## NbW₃Se₅Te₃ [No. 156], +3% uniaxial strain along [0001], other dimensions held
r²SCAN+SOC results
electronic DOS in a window of about ±0.4 eV centered on the Fermi energy: 0.261 states/eV per atom

## anosovite-type tantalum(V) nitride, +3% uniaxial strain along [100], other dimensions held
HSE06@PBE results
computed direct band gap: 2.576 eV